Relaxed structures from a DFT study of cleavage through a sheet of Se on Si sites in the (001) plane of MoSi2 (I4/mmm); C11b structure, 2.44 Se per nm² or 1 per 4 primitive cells of the plane, neutral cell, cut between atomic planes 1.33 Å apart, with Si outermost on both sides

They can include metastable forms, forms that only their symmetry keeps from distorting, and reference structures, such as a clean host or a free molecule. Many lattices were held, and may come from another functional. Learned potentials proposed many of the starting structures, and made any amorphous part.

A slab (12 Mo, 1 Se and 23 Si atoms), relaxed in r2SCAN with the first 12 atoms held:
36
Lattice="6.4041 0 0 0 6.4041 0 0 0 22.9" pbc="T T F"
Si 1.602 1.601 10.159
Si 4.804 1.601 10.159
Si 1.602 4.803 10.159
Si 4.804 4.803 10.159
Mo 0.001 0 11.446
Mo 3.203 0 11.446
Mo 0.001 3.202 11.446
Mo 3.203 3.202 11.446
Si 1.602 1.601 12.734
Si 4.804 1.601 12.734
Si 1.602 4.803 12.734
Si 4.804 4.803 12.734
Si 0.001 0 6.355
Si 3.203 0 6.358
Si 0.001 3.202 6.358
Si 3.203 3.202 6.358
Mo 1.602 1.601 7.573
Mo 4.804 1.601 7.573
Mo 1.602 4.802 7.573
Mo 4.804 4.802 7.573
Si 0.001 0 8.847
Si 3.203 0 8.846
Si 0.001 3.202 8.846
Si 3.203 3.202 8.844
Si 0.001 0 14.033
Si 3.203 0 14.047
Si 0.001 3.202 14.047
Si 3.203 3.202 14.01
Mo 1.632 1.63 15.336
Mo 4.774 1.63 15.336
Mo 1.632 4.773 15.336
Mo 4.774 4.773 15.336
Si 0.001 0 16.475
Si 3.203 0 16.554
Si 0.001 3.202 16.554
Se 3.203 3.202 16.84

A periodic cell of the crystal with a sheet of the guest (12 Mo, 1 Se and 23 Si atoms), relaxed in r2SCAN with its height free:
36
Lattice="6.4041 0 0 0 6.4041 0 -1.601 -1.601 11.7807" pbc="T T T"
Si 0.053 0.053 0.707
Si 3.15 0.053 0.707
Si 0.053 3.15 0.707
Si 3.15 3.15 0.706
Mo 1.601 1.601 1.988
Mo 4.804 1.601 1.964
Mo 1.601 4.804 1.964
Mo 4.804 4.804 1.963
Si -0.011 -0.011 3.274
Si 3.213 -0.012 3.274
Si -0.012 3.213 3.274
Si 3.213 3.213 3.269
Si 1.601 1.601 4.598
Si 4.804 1.6 4.596
Si 1.6 4.804 4.596
Si 4.805 4.805 4.593
Mo 0 0 5.883
Mo 3.201 -0.002 5.888
Mo -0.002 3.201 5.888
Mo 3.202 3.202 5.882
Si 1.594 1.594 7.177
Si 4.809 1.594 7.176
Si 1.594 4.809 7.176
Si 4.81 4.81 7.176
Si 3.202 3.202 8.427
Si 0 0 8.501
Si 3.201 0.001 8.504
Si 0.001 3.201 8.504
Mo 1.595 1.595 9.813
Mo 4.807 1.599 9.813
Mo 1.599 4.807 9.813
Mo 4.806 4.806 9.811
Si 0 0 11.089
Si 3.202 -0.001 11.116
Si -0.001 3.202 11.116
Se 3.201 3.201 11.116
